First-principles data

With r²SCAN, we obtain for Ca4 In1 Ir1 [C2/c, no. 15] a V/N of 29.5 Å³/atom. Calculations on Cu2 Rh1 Zr1 [I-4m2, no. 119] with r²SCAN yield a V/N of 14.5 Å³/atom. Calculations on Ac1 K3 Sc2 Te6 [C2/m, no. 12] with r2SCAN+rVV10 yield a V/N of 35.0 Å³/atom. With r2SCAN+rVV10, we obtain for Cs3 P1 S7 Sn1 [P-1, no. 2] a V/N of 31.0 Å³/atom. Calculations on Au3 Ba6 P1 [P2$_{1}$/c, no. 14] with r²SCAN yield a V/N of 41.6 Å³/atom. With r2SCAN+rVV10, we obtain for C$_{11}$H$_{8}$N$_{3}$NiS$_{4}$ [P-1, no. 2] a V/N of 13.1 Å³/atom. With r2SCAN+U, we obtain for LiFeV(P2O7)2 [P1] a V/N of 12.2 Å³/atom. Calculations on Pd8GeSb2 [Immm] with r²SCAN yield a V/N of 16.5 Å³/atom. With r²SCAN, we obtain for CaAu4ZnAl2 [R-3m] a V/N of 18.7 Å³/atom. Calculations on Ti4Ta2In3N3 [C2/c] with r²SCAN yield a V/N of 14.6 Å³/atom. With r²SCAN, we obtain for C1 S3 Y4 [Cmmm, no. 65] a V/N of 20.1 Å³/atom. Calculations on Ag1 C2 La2 [C2/c, no. 15] with r²SCAN yield a V/N of 22.2 Å³/atom.